GaAl3N4 (No. 160)
functional: r2SCAN
compression modulus: 208 GPa

InScGe2O7 (No. 12), C2-type order, 67% pairs of dissimilar atoms
functional: MACE-MPA-0 (machine-learned potential)
compression modulus: 129 GPa